Simulation summary

1. monoclinic gallia, Ca(Ga)–N(O), charge +3, at a 6-fold site of Ga and a 3-fold site of O, C1 symmetry, local vibrational mode: the highest of 2: PBEsol at r²SCAN's lattice (remark: its lab check passed, but had no case like this) harmonic frequency 1080 cm-1
2. (101) surface of α-cristobalite SiO2 with 4.9 Q³ silanols/nm², band of the antisymmetric N-C stretch of CH2 bonded to C and N (mixed with the rock of CH3 bonded to C; 3 modes per cell) at the reacting site after the step O-H* + Hf(NEt2)4 → O-Hf(NEt2)3* + HNEt2, supercell cross-section 1.6 nm²: r²SCAN+rVV10 (remark: such values missed their lab check in r2SCAN+rVV10; the product may have lower forms) intensity-weighted mean harmonic frequency 1149 cm-1
3. wurtzite gallium mononitride, B(Ga)–N(i), charge +3, Cs symmetry, local vibrational mode: the 8th highest of 13, mostly of atoms other than the defect's N and B, in a phonon gap: DFT (r2SCAN) (remark: its lab check passed, but had no case like this) harmonic frequency 512 cm-1, harmonic local-mode frequency with boron-10 substituted for the defect's boron-11 atom 514 cm-1, mode wavenumber in the harmonic approximation (one N 1.46 Å from the defect's B labelled as ¹⁵N rather than ¹⁴N) 503 cm-1
4. hydroxyl-terminated α-Al2O3(0001) (15.3 μ-OH/nm²), band of the umbrella of CH3 bonded to N (2 modes per cell) at the reacting site before the step O-H* + O-SiMe2(NMe2)* → (O)2SiMe2* + HNMe2 (earlier: SiMe2(NMe2)2 binds at O-H and loses NMe2 as HNMe2), supercell cross-section 1.4 nm²: DFT-PBEsol (remark: such values missed their lab check in r2SCAN+rVV10) intensity-weighted mean harmonic frequency 1370 cm-1
5. rutile germanium oxide, Al(Ge)–H(i), charge 0, C1 symmetry, local vibrational mode: the highest of 4, mainly a stretch of O-H: HSE06 at r²SCAN's lattice harmonic frequency 3479 cm-1
6. clean Rh(111) surface, band of the antisymmetric Rh-N stretch of NH2 bonded to two Rh (2 modes per cell) at the reacting site after the step N2H4 → NH2* + NH2* (N2H4 dissociates at its N-N bond), supercell cross-section 1.0 nm²: r²SCAN+rVV10 (remark: such values missed their lab check in r2SCAN+rVV10; the product may have lower forms) intensity-weighted mean harmonic frequency 369 cm-1, harmonic wavenumber after deuteration (H → D) 339 cm-1
7. MgO (space group Fm-3m), B on Mg's site next to Sc on Mg's site, charge +2, Cs symmetry, local vibrational mode: the highest of 4: RPBE at r²SCAN's lattice (remark: its lab check passed, but had no case like this) harmonic frequency 1129 cm-1
8. AlN(10-10) surface with each top-layer Al capped by one NH2 and each top-layer N by one H, band of the bend of NH bonded to three Al (the 4th highest in wavenumber of 4 such; one mode per cell) at the reacting site after the step N-H* + HfCl4 → N-HfCl3* + HCl, supercell cross-section 0.9 nm²: HSE06-D3(BJ) (remark: the product may have lower forms) harmonic vibrational frequency 947 cm-1
9. 4H-SiC (space group P63mc), interstitial C next to interstitial O, 4H polytype, charge -1, Cs symmetry, local vibrational mode: the 3rd highest of 5 found about its light atoms, shared by the defect's C and O: DFT (r2SCAN) (remark: may lie within the host's longitudinal optical band) harmonic frequency 1012 cm-1, harmonic vibrational wavenumber after ¹²C → ¹³C isotopic substitution of the defect's C 999 cm-1, ω_harm (¹⁶O→¹⁸O at defect O) 992 cm-1
10. clean Al(111) surface, band of the antisymmetric deformation of CH3 bonded to C (5 modes per cell) at the reacting site after the step Ru(dmbd)(CO)3 → Ru(dmbd)(CO)2* + CO* (dmbd = 2,3-dimethylbutadiene), supercell cross-section 1.1 nm²: r²SCAN+rVV10 (remark: such values missed their lab check in r2SCAN+rVV10; the product may have lower forms) intensity-weighted mean harmonic frequency 1463 cm-1, harmonic wavenumber after deuteration (H → D) 1081 cm-1
11. β-Si3N4(0001) functionalized with NH2 at 6.0/nm² and NH at 6.0/nm², loss peak (mostly the antisymmetric N-H stretch of weakly hydrogen-bonded NH2 bonded to Si) in the infrared difference spectrum (after less before, reacting groups only, field normal to the surface, 20 cm-1 line width) of the step N-H* + Ru(EtCp)(dmpd) → N-Ru(EtCp)* + Hdmpd (dmpd = 2,4-dimethylpentadienyl), supercell cross-section 1.5 nm²: r²SCAN+rVV10 (remark: such values missed their lab check in r2SCAN+rVV10; the product may have lower forms) harmonic vibrational frequency 3605 cm-1
12. H-saturated Si(100)-2×1 (two H per dimer, one on each Si), band of the symmetric Si-Cl stretch of Cl bonded to Si (mixed with the Si-Si stretch of Si bonded to three Cl and Si; motion of the slab's own bonds; one mode per cell) at the reacting site after the step Si-H* + SiCl4 → Si-SiCl3* + HCl, supercell cross-section 1.2 nm²: DFT-PBEsol (remark: the product may have lower forms; less sure, as it couples to atoms that were held) harmonic vibrational frequency 380 cm-1
13. Ru(0001), with a quarter layer of O in hcp hollows (2×2), band of the antisymmetric Ru-O stretch of O bonded to In and three Ru (2 modes per cell) at the reacting site after the step InMe3 → InMe2* + Me*, supercell cross-section 1.0 nm²: r²SCAN+rVV10 (remark: such values missed their lab check in r2SCAN+rVV10; the product may have lower forms) intensity-weighted mean harmonic frequency 381 cm-1, harmonic wavenumber after deuteration (H → D) 380 cm-1
14. α-beryllium monoxide, V(O)–H(i), charge -1, Cs symmetry, local vibrational mode: the 3rd highest of 3: RPBE at r²SCAN's lattice harmonic frequency 1473 cm-1
15. hydroxylated bixbyite Y2O3(111), with 3.1 bridging OH per nm², gain peak (mostly the antisymmetric deformation of CH3 bonded to Si; the lower in wavenumber of 2 such) in the infrared difference spectrum (after less before, reacting groups only, field normal to the surface, 20 cm-1 line width) of the step O-H* + SiMe3(NMe2) → O-SiMe3* + HNMe2, 1.9 nm² cell: r²SCAN+rVV10 (remark: such values missed their lab check in r2SCAN+rVV10; the product may have lower forms) harmonic vibrational frequency 1447 cm-1
16. clean Mo(110) surface, band of the Si-C stretch of CH3 bonded to Si (one mode per cell) at the reacting site after the step SiHMe3 → SiMe3* + H*, supercell cross-section 1.1 nm²: rev-vdW-DF2 (remark: such values missed their lab check in r2SCAN+rVV10; the product may have lower forms) harmonic vibrational frequency 644 cm-1
17. amorphous InGaZnO4 with 6.9 OH per nm², band of the bend of OH bonded to Ga and In (the higher in wavenumber of 2 such; one mode per cell) at the reacting site after the step O-Si(SiCl3)Cl2* + H2O → O-Si(SiCl3)Cl(OH)* + HCl (earlier: Si2Cl6 binds at O-H and loses Cl as HCl; SiCl3 = trichlorosilyl), 1.2 nm² cell: r²SCAN+rVV10 (remark: such values missed their lab check in r2SCAN+rVV10; one small patch, and a learned potential made the glass; the product may have lower forms) harmonic vibrational frequency 960 cm-1, harmonic wavenumber after deuteration (H → D) 724 cm-1
18. bare W(110), band of the wag of CH2 bonded to C and Ru (2 modes per cell) at the reacting site after the step Ru(dmbd)(CO)3 → Ru(dmbd)(CO)2* + CO* (dmbd = 2,3-dimethylbutadiene), 1.1 nm² cell: rev-vdW-DF2 (remark: such values missed their lab check in r2SCAN+rVV10; the product may have lower forms) intensity-weighted mean harmonic frequency 904 cm-1
19. germanium-I, N(Ge)–Sn(Ge), at the measured lattice, charge +1, C3v symmetry, local vibrational mode: the highest of 2: hybrid DFT (HSE06) harmonic frequency calculated in the 64-atom host supercell with one k-point 440 cm-1
20. cubic indium monophosphide (space group F-43m, No. 216), N(P)–Si(In), charge +1, C3v symmetry, local vibrational mode: the 4th highest of 6, mostly of atoms other than the defect's Si and N, 2-fold degenerate, in a phonon gap: DFT (r2SCAN) (remark: its lab check passed, but had no case like this) harmonic frequency 267 cm-1, localised-mode wavenumber in the harmonic approximation for ¹⁵N rather than ¹⁴N on the defect's N site 267 cm-1
21. clean Ir(111) surface, band of the C-C stretch of CH bonded to two C and Co (the lower in wavenumber of 2 such; one mode per cell) at the reacting site after the step CoCp(CO)2 → Co(C5H5)(CO)* + CO*, supercell cross-section 1.0 nm²: DFT-PBEsol (remark: such values missed their lab check in r2SCAN+rVV10; the product may have lower forms) harmonic vibrational frequency 1124 cm-1
22. (-111) facet of monoclinic HfO2 hydroxylated to 2.3 terminal and 2.3 bridging OH sites per nm², band of the Hf-O stretch of OH bonded to two Hf (mixed with the bend of OH bonded to two Hf; one mode per cell) at the reacting site after the step (O)2HfCl2* + H2O → (O)2HfCl(OH)* + HCl (earlier: HfCl4 binds at O-H and loses Cl as HCl, then the grafted group loses Cl as HCl to another O-H), supercell cross-section 1.3 nm²: rev-vdW-DF2 (remark: such values missed their lab check in r2SCAN+rVV10; the product may have lower forms) harmonic vibrational frequency 550 cm-1
23. ordered Hf0.5Zr0.5O2 (space group Pc, No. 7), C(O)–N(O), polar orthorhombic phase, Hf and Zr in alternate (001) planes, charge +3, at a 4-fold site of O and a 3-fold site of O, C1 symmetry, local vibrational mode: the 3rd highest of 3: PBEsol at r²SCAN's lattice (remark: its lab check passed, but had no case like this; the structure may be metastable in r2SCAN; may lie within the host's longitudinal optical band) harmonic frequency 797 cm-1